Calculated properties

When a (010)-oriented surface of orthorhombic MgSiP2 (#33) (P-terminated, with MgSi beneath) is calculated with DFT-r2SCAN, the depth of empty surface states below the conduction band minimum is 0.31 eV and the azimuthally averaged tensile surface stress is 0.4 N/m.

When a holmium-on-copper substitution in monoclinic Cu$_2$B$_2$SeS$_3$ (#5) is calculated with r2SCAN with HSE06 band edges (remark: further charges may be stable; 4f levels left out), the ε(2+/+) − Ev is 1.49 eV, the Ec − ε(2+/+) is 1.08 eV, the ε(+/0) − Ev is 1.55 eV, the Ec − ε(+/0) is 1.02 eV, the ε(0/2-) − Ev is 2.37 eV and the Ec − ε(0/2-) is 0.20 eV.

We ran DFT-r2SCAN on a configurationally random alloy of Ti5Ge2.25Ga0.75 (#193) and found that its V/N is 16.1 Å³ per atom.

When a (110)-oriented surface of orthorhombic Gd2Ti2O7 (#36) (O-terminated, with Ti beneath) is calculated with DFT-r2SCAN, the change in distance of the outermost O atoms from the slab midplane on relaxation is 0.34 Å.